First-principles data

crystal & symmetry & theory & theoretical direct QP gap (G₀W₀+SOC) [eV] & theoretical G0W0+SOC direct–fundamental gap difference [eV] \\
\hline
orthorhombic SiTeS & Pnnn, #48 & G₀W₀@r2SCAN (with r2SCAN's spin-orbit coupling added) & 2.33 & 0.06 \\
orthorhombic Al$_4$CdAs$_2$S$_4$ & C222, #21 & G₀W₀@r2SCAN (with r2SCAN's spin-orbit coupling added) & 3.05 & 0.00 \\
rhombohedral SrLaO$_2$HSe & R-3m, #166 & G₀W₀@r2SCAN (with r2SCAN's spin-orbit coupling added) & 3.77 & 0.00 \\